Computed values

r2SCAN predicts that B2 TaW (partner: sapphire(0001)) has a r2SCAN-calculated adhesion work of the interface with (0001) sapphire of 3.01 J/m2.